First-principles data

PBEsol on HSE06 geometries gives substitutional manganese on the lanthanum site in A-type La₂O₃ (charge -1, spin 5/2, about C3v symmetry, nucleus: La with 7 O at 2.35 to 2.81 Å, 5.52 Å from the atom with the most spin) (remark: hardly checked against measurements for such a metal; the isotropic part lacks core polarization) an isotropic part of the ¹³⁹La hyperfine tensor of 1.04 MHz and an anisotropic HF constant b of ¹³⁹La (defined by A∥ = a + 2b) of 0.24 MHz.